Q: What does HSE06+D3 give for Sn3S2Se4 in P-3m1 (+3% biaxial strain in the (0001) plane)?
A: The calculated E_gap is 1.55 eV.

Task: estimate the PBEsol result for TiCu3LiTe4 in P-43m, #215 ((111) plane strained biaxially by +4.5%, remaining dimensions unchanged) (remark: without LO-TO splitting).
Answer: highest optical phonon frequency at Γ 286 cm^-1

Q: What does PBEsol give for Zn3MgS3Se in Amm2, #38 (-3% biaxial strain parallel to (001)) (remark: without LO-TO splitting)?
A: The highest optical phonon frequency at Γ is 369 cm^-1.

Q: What does r2SCAN give for Ba2LaRuO6 in R-3 (-2% uniaxial strain along [11-20]) (remark: not the ground state)?
A: The calculated E_gap is 0.98 eV.

Task: estimate the PBEsol result for Y2C3N6 in C2/m (+1.2% biaxial strain in the (001) plane).
Answer: lowest q = 0 optical phonon frequency ν_opt (minus sign if imaginary) 105.7 cm^-1, average high-frequency dielectric constant 4.582 and directionally averaged long-wavelength refractive index 2.141

Q: What does r2SCAN give for AlY3N in Pm-3m, #221 (-1.6% biaxial strain parallel to (111))?
A: The c-axis resistivity scaling figure of merit (ρ0λ) is 22.00 10⁻¹⁶ Ω m², the total energy per atom referenced to zero strain is 7.449 meV atom⁻¹ and the mean in-plane stress (negative in compression) is -3.540 GPa.

Q: What does rev-vdW-DF2 give for InCu2Rh3 in P4/mmm, #123 (using the Rh3Zn2In cell parameters)?
A: The total magnetic moment per atom is 0.22 Bohr magnetons per atom.

Task: estimate the PET-MAD-S 1.6 (machine-learned potential) result for Ca4CsP2As in P4/mmm, #123 (remark: without LO-TO splitting).
Answer: highest optical phonon frequency at Γ 276 cm^-1